Simulation summary

formula & symmetry & system & theory & result \\
\hline
Sr4As2BrCl & P2/m & - & r²SCAN+rVV10 & average volume per atom 31.6 Å³/atom \\
β-BiI & - & temperature: 600, bands: hse06, doping: 20 & Boltzmann transport at a constant relaxation time (r²SCAN's bands fitted to HSE06's, without spin-orbit coupling) & CRTA Seebeck coefficient α at a p-type carrier density of 10²⁰ cm⁻³ and 600 K 203 μV K⁻¹; hole conductivity effective mass m*$_c$ (p = 10²⁰ cm⁻³, T = 600 K) 0.94 m_0; N$_v$*K* for holes (p = 10²⁰ cm⁻³, T = 600 K) 1.2; p-type PF_max (600 K, τ = 10 fs) 13.2 μW/(cm K²); p-type PF_max (best axis, 600 K, τ = 10 fs) 23.9 μW/(cm K²); best-to-worst-axis S²σ ratio at 600 K, at the hole concentration that maximizes the best-axis S²σ 5.2 \\
CsRh2Si2 & I4/mmm & - & r²SCAN+rVV10 & width of the energy window where the principal components of Re ε differ in sign 0.00 eV; chroma C* 5; color coordinate L* 69; a* (+ red, − green) -3; b* value 3; lowest of the three principal plasma energies 1.85 eV \\
YTe$_2$ & P4/nmm, no. 129 & - & DFT (r2SCAN) & calculated density 6.48 g/cm3; E$_{hull}$ (compound itself excluded from the hull) 71 meV atom⁻¹; cohesive energy per atom 4.23 eV atom⁻¹; Fermi-level density of states 0.16 per eV per atom \\